TcAl2 (I4/mmm) by r2SCAN, from the Fermi surface → average Drude plasma frequency 3.65 eV
HfTaCo3Ga (Cmc21) by r2SCAN, from the Fermi surface → average Drude plasma frequency 1.47 eV
Al2CoOs (Fm-3m, cubic) by r2SCAN, from the Fermi surface → average Drude plasma frequency 5.33 eV
Be2Co3Si (P-3m1, trigonal) by r2SCAN, from the Fermi surface → average Drude plasma frequency 5.30 eV
S8Se5Ta32 (C2/m, monoclinic) by r2SCAN+rVV10, from the Fermi surface → average Drude plasma frequency 2.29 eV
Ru2ScV (Fm-3m, cubic) by r2SCAN, from the Fermi surface → average Drude plasma frequency 3.17 eV
Ir3LaNi2 (Cm, monoclinic) by r2SCAN, from the Fermi surface → average Drude plasma frequency 2.97 eV
fluorite-type CoSi2 (Fm-3m) by r2SCAN, from the Fermi surface → average Drude plasma frequency 6.54 eV; vs lab value: plasma energy 5.8 eV (optical)